Calculations on Ti(CH₃)Cl on Si-terminated C54-TiSi₂(111) with RPBE//rev-vdW-DF2 (remark: the same calculation in rev-vdW-DF2 missed its lab check) yield a formation energy (against Ti(s), CH4(g), HCl(g) and H2(g)) of -1.08 eV.
Calculations on a neutral Ti atom interacting with a neutral Rh atom in vacuum (pair energy minus the sum of the isolated-atom energies, lowest state found) with scalar-relativistic MP2 (remark: not checked against measurements; far from CCSD(T), as second order isn't enough) yield an interaction energy (1.3 Å apart) of 14.60 eV and an interaction energy (1.5 Å apart) of -1.356 eV.
Calculations on an O atom (bonded to 3 In; 3.91 Å from the defect) at interstitial H (charge -1; as a hydroxyl; nearest metals Zn at 2.4 Å, Zn at 2.5 Å, In at 2.7 Å, In at 2.7 Å and In at 3.5 Å) in In-Zn-O in the amorphous phase (In:Zn at. ratio 5:1) with HSE06 on r²SCAN geometries (remark: such values missed their lab check; a learned potential made the glass; it may ionize in a larger cell; metals trap two of the electrons, and in HSE06 such forms are almost never as stable as charge +1; includes a lasting rearrangement of the glass) yield a quadrupole coupling C_Q of ¹⁷O of 6.11 MHz.
With PBE0-D3(BJ), we obtain for gaseous [WMe5]2 an energy of the triplet relative to the singlet of 12.5 kJ/mol.
With r2SCAN, we obtain for polar orthorhombic (Pca21) Hf0.5Zr0.5O2 with La on 6.25% of the cation sites and compensating vacancies on 1.56% of the O sites (clamped to the polar phase's (001) plane at +2% biaxial strain, in its own lowest orientation, one quasi-random Hf15Zr15La2O63 cell) (remark: not checked against measurements) an energy relative to the polar Pca21 film of -14.4 meV per formula unit.
Calculations on gaseous BMe(NEt2) (name: (diethylamido)(methyl)boron) with ωB97M-V without VV10//ωB97X-D3(BJ) (remark: not checked against measurements) yield a mean static electronic polarizability of 13.8 Å³.
With ωB97M-V//ωB97X-D3(BJ), we obtain for the gas-phase reaction MnBr(CO)₄⁻ → MnBr(CO)₃⁻ + CO (remark: not checked against measurements; the double hybrid and the other functionals disagree) a dissociation energy at 0 K of 1.18 eV.
With scalar-relativistic LDA, we obtain for a neutral Ru atom interacting with a neutral Au atom in vacuum (energies in the center-of-mass system, collision at zero impact parameter, lowest state found) (remark: not checked against measurements) a distance of closest approach (at 1000 eV) of 0.737 Å and a distance of closest approach (at 3000 eV) of 0.541 Å.
With r²SCAN+rVV10, we obtain for a freestanding (001)-oriented ZrO₂ thin film 6 cation layers thick, cut from the ferroelectric orthorhombic Pca2_1 phase (polar c axis, 1 O replaced by 2 F apiece on each surface per 27 Å² cell, faces labeled by the as-cut polarization) (remark: not checked against measurements; the film left that phase as it relaxed, and what it became depends on the search) a mean bond length of F bound to 2 cations (at the polarization's positive face) of 2.14 Å, a mean Bader charge of F bound to 2 cations (at the polarization's positive face) of -0.77 e, a mean bond length of O bound to 2 cations (at the polarization's positive face) of 1.95 Å, a mean Bader charge of O bound to 2 cations (at the polarization's positive face) of -1.17 e, a mean bond length of O bound to 3 cations (at the polarization's positive face) of 2.11 Å and a mean Bader charge of O bound to 3 cations (at the polarization's positive face) of -1.32 e.
With PBEsol, we obtain for the band of the Hf-O stretch of OH bonded to Hf (mixed with the bend of OH bonded to Hf; the 2nd highest in wavenumber of 3 such; one mode per cell) at the reacting site before the step Hf-O-H* + ZrCl4 → Hf-O-ZrCl3* + HCl (earlier: HfCl4 binds at O-H and loses Cl as HCl, then H2O replaces the grafted group's Cl with OH, releasing HCl (three times)) on α-cristobalite SiO₂(101) surface with 4.9 single silanol groups per nm² (slab model with a cell area of 1.6 nm²) (remark: not checked against measurements; less sure, as it couples to atoms that were held; rough, from few k-points) an infrared intensity (per cell, summed over both in-plane directions) of 83 km/mol.
With r²SCAN-D4/SMD//B3LYP-D4, we obtain for the cleavage of the Si–N bond of the silicon nitride cluster model Si(NH₂)₂F-NH₂ by HF in aqueous solution (associative pathway, 3 additional explicit waters, etchant concentration 1 mol/L) (remark: this method missed its lab check; the change with temperature is unreliable; ωB97M-V's Si-N barriers are far below those from measured etch rates) a log10 of the Eyring rate per bond in s⁻¹ (80 °C, 1 mol/L of etchant) of 8.9.
Calculations on gaseous Y(tBu)Cl2 (name: (tert-butyl)dichloroyttrium) with ωB97M-V//ωB97X-D3(BJ) (remark: not checked against measurements) yield a vertical ionization energy of 8.06 eV, an adiabatic ionization energy of 7.28 eV, a vertical electron affinity of 0.62 eV, an adiabatic electron affinity of 1.01 eV and an anion vertical detachment energy of 1.16 eV.
With rev-vdW-DF2, we obtain for CH2NH2 adsorbed on Al-terminated RuAl(100) a net Bader charge on the adsorbate of -0.86 e, a work function change on adsorption (one adsorbate per 1.07 nm²) of -0.36 eV and a highest harmonic wavenumber of the adsorbate of 3387 cm-1.
With HSE06 on r²SCAN geometries, we obtain for a Zn atom (bonded to 4 O; 1.82 Å from the defect) at an O vacancy (charge +2; the missing O was bonded to 1 In and 3 Zn; nearest metals Zn at 1.8 Å, Zn at 2.4 Å, Zn at 2.5 Å, Zn at 2.9 Å and In at 3.2 Å) in a-In–Ga–Zn–O with cation ratio In:Ga:Zn = 5:1:6 (remark: such values missed their lab check; a learned potential made the glass) a quadrupole coupling C_Q of ⁶⁷Zn of 12.8 MHz.
Calculations on crystalline germanium (Fd-3m) with 6.8×10²⁰ cm⁻³ of indium impurities occupying 1.56% of the lattice sites (periodic charge-neutral doping, pristine r2SCAN lattice constants, SOC not included, using the L-valley conduction band edge) with TASK on r²SCAN geometries (remark: not checked against measurements) yield a band velocity relative to the undoped band's (corrected for the array's band folding, at the Fermi surface) of 0.99, a spectral weight kept by the unfolded band (at the Fermi surface) of 87 %, a share of the band on In (at the Fermi surface) of 4.7 % and a share of the band on the replaced atom before doping (at the Fermi surface) of 1.6 %.
With PBEsol, we obtain for a 5-atom ruthenium cluster supported on β-Si₃N₄(10-10) bearing 4.5 NH₂ and 4.5 NH per square nanometre (lowest-energy geometry found, no chemical reaction with the support) (remark: the same calculation in r2SCAN+rVV10 missed its lab check; may include a change of the surface itself; an atom lies within the surface; rests on an intact structure that is metastable against reacting with the surface) a binding energy per atom against isolated adatoms (positive if bound) of 1.97 eV, an energy to detach one atom as an isolated adatom of 3.13 eV, an energy per atom relative to the bulk metal of 2.94 eV, a binding energy per atom against free atoms (positive if bound) of 4.83 eV and an energy to split into adsorbed clusters of 3 and 2 atoms of 5.75 eV.
Calculations on an O atom (bonded to 3 In and 1 Zn; 3.69 Å from the defect) at interstitial H (charge -1; as a hydroxyl; nearest metals Ga at 2.4 Å, Zn at 2.6 Å, In at 2.8 Å, Ga at 3.1 Å and Zn at 3.3 Å) in amorphous InGaZnO4 with LAK on r²SCAN geometries (remark: such values missed their lab check; a learned potential made the glass; metals trap two of the electrons, and in HSE06 such forms are almost never as stable as charge +1; includes a lasting rearrangement of the glass) yield a quadrupole coupling C_Q of ¹⁷O of -1.46 MHz.
Calculations on tetrakis(dimethylamido)hafnium adsorbed on a full inhibitor layer of (dimethylamino)trimethylsilane (bound by SiMe3(NMe2) → SiC5H14N* + ½ H2; 2.0 per nm²), less one molecule per cell, on bare Co(0001) (1.47 nm² cell, gas at 10 Pa) with transition-state theory on r²SCAN+rVV10 (remark: not checked against measurements; with estimated vibrations) yield a log10 of the equilibrium fractional coverage by the intact molecule, ignoring reactions (250 °C) of -5.0.
Calculations on the N_O defect in a-In-Ga-Zn-O with a cation ratio of In:Ga:Zn = 2:2:1 (charge +1, as N bonded to an O, with O bonded to Zn at 1.96 Å, In at 2.20 Å, Ga at 2.31 Å, and N bonded to Ga at 1.94 Å, Ga at 2.00 Å, Zn at 2.08 Å) with r2SCAN (remark: a learned potential made the glass) yield a O-N bond length of 1.547 Å, a highest harmonic wavenumber of the defect's atoms, with the host held of 760 cm-1, a Bader charge of that O of -0.91 e and a Bader charge of that N of -0.95 e.
With LDA, we obtain for KNbO₃ with the perovskite structure (film with 0% equibiaxial strain in the (001) plane, R3m symmetry, axes a_pc ≤ b_pc, monodomain, cell fully clamped, 0 K) (remark: the same calculation in r2SCAN+rVV10 missed its lab check; seems to include a switch that may be irreversible; the cell is polar, so this may be a frozen ferroelectric's response) a permittivity between fields of ±1 MV/cm (normal to the film) of 266, a polarization induced by 1 MV/cm (normal to the film, in the stiffer sense) of 5.07 μC/cm² and an energy density stored at 1 MV/cm (normal to the film, in the stiffer sense) of 2.30 J/cm³.
With RPBE on rescaled r²SCAN geometries, we obtain for a free-standing (001) slab, 1.17 nm thick, of tetragonal moly disilicide (MoSi₂) (space group I4/mmm, tetragonal) (9-atomic-layer slab, Si-terminated on both sides, unrelaxed spacing of 1.29 Å to the subsurface Mo layer, ordered Cl adlayer of 9.7 atoms/nm² on the top surface) a density of states at the Fermi level (per atom of the conductor) of 0.339 states/(eV atom).
Calculations on the reaction Al(HCOO)* + 2 F* → Al vacancy + AlF2(HCOO)(g) at a top Al atom (originally bonded to 3 O and 3 F) on fluorinated alpha-Al₂O₃(0001), 15.3 F/nm² (in-plane supercell area: 1.37 nm2) with RPBE//r²SCAN+rVV10 (remark: not checked against measurements) yield a desorption energy of the etch product of 1.33 eV.
Calculations on the reaction Pb (adatom) + Si (top layer) → Pb (top layer) + Si (adatom) (an adatom's exchange into the top layer) on clean Si(001)-(2×1) under −1.5% biaxial strain (2.29 nm² simulation cell) with r²SCAN+rVV10 (remark: not checked against measurements; a higher saddle may lie on the way; a structure isn't fully relaxed) yield an activation barrier of 1.35 eV and a reverse barrier of 0.98 eV.
Calculations on gaseous Ge(OMe)2⁻ (doublet, anion of: dimethoxogermanium) with ωB97X-D3(BJ) yield a zero-point energy of 2.227 eV.
Calculations on an ordered monolayer of the thiol C2H6S (R-SH → RS* + ½ H2, R = ethyl) on bare Ag(111) surface (3.97 × 10¹⁴ molecules/cm², 2 per cell) with r²SCAN+rVV10 on rev-vdW-DF2 geometries (remark: this kind of calculation missed its lab check; without the metal adatoms that real thiolates bind; such changes were mostly too negative) yield a change in work function on coating of -0.53 eV.
Calculations on the vacancy-arsenic pair (V_O–As_Ge) in rutile germanium(IV) oxide (lowest-energy structure taken separately for each charge) with HSE06 (remark: not checked against measurements) yield a change in formation energy at a hydrostatic volume change of -1.5% (charge -1, Fermi level at the valence band top) of 153 meV, a change in formation energy at a hydrostatic volume change of +1.5% (charge -1, Fermi level at the valence band top) of -158 meV, a change in formation energy at -2% biaxial strain in the (001) plane (charge -1, Fermi level at the valence band top) of 301 meV, a change in formation energy at +2% biaxial strain in the (001) plane (charge -1, Fermi level at the valence band top) of -271 meV, a change in formation energy at -1% strain under uniaxial stress along [100] (charge -1, Fermi level at the valence band top) of 44 meV and a change in formation energy at +1% strain under uniaxial stress along [100] (charge -1, Fermi level at the valence band top) of -36 meV.
Calculations on the gas-phase dissociative electron attachment e⁻ + SiMe2(OH)2 → SiMe(OH)2 + CH3⁻ with PBE0-D3(BJ)//ωB97X-D3(BJ) (remark: not checked against measurements) yield a thermochemical threshold energy at 0 K of 3.97 eV.
Calculations on the jump of one matrix aluminum atom into an adjacent vacant aluminum site in cubic PtAl (space group P2₁3, cubic) (d = 3.02 Å, Δ(x, y, z) = (-0.19, 0.31, 0.5) in fractional coordinates) with RPBE (remark: not checked against measurements) yield an energy barrier of 0.96 eV.
Calculations on pseudomorphic copper on ruthenium (0001) with PBEsol (remark: the same calculation in r2SCAN+rVV10 missed its lab check on wetting) yield an energy per atom to add monolayer 1 from the unstrained bulk metal (negative if it wets) of -0.22 eV, an energy per atom to add monolayer 2 from the unstrained bulk metal of 0.05 eV, an energy per atom to add monolayer 3 from the unstrained bulk metal of 0.07 eV, a change in surface energy from the first monolayer, against the bulk metal of -0.56 J/m², a binding energy per atom of the first monolayer against free atoms (positive if bound) of 4.30 eV and an energy per atom to bury the first monolayer under the substrate's top layer of 0.96 eV.
Calculations on a boron-on-indium substitution in indium monoarsenide (InAs) (charge-neutral) with r2SCAN (remark: the host's gap nearly or wholly closes in this functional) yield an on-site force constant of B (in any direction) of 7.9 eV/Å².
With HSE06 on r²SCAN geometries, we obtain for crystalline germanium (Fd-3m) with 6.8×10²⁰ cm⁻³ of antimony impurities occupying 1.56% of the lattice sites (periodic charge-neutral doping, pristine r2SCAN lattice constants, SOC not included, using the L-valley conduction band edge) (remark: not checked against measurements) a Fermi level above the conduction band edge (undoped host with as many electrons in rigid bands) of 0.401 eV and a density of states at the Fermi level (undoped host with as many electrons in rigid bands) of 4.5e+21 per eV per cm³.
Calculations on a beryllium-on-boron substitution in c-boron monophosphide (-1 charge state, 1 × 10²⁰ defects per cm³, excluding phonon scattering by free carriers) with HSE06 (partly with r²SCAN force constants) + T-matrix and Boltzmann transport (remark: the same calculation in r2SCAN missed its lab check on dopants that give free carriers) yield a lattice thermal conductivity at 300 K (with only the defect's mass change) of 534 W/(m K) and a lattice thermal conductivity at 300 K (with only the defect's force-constant change) of 370 W/(m K).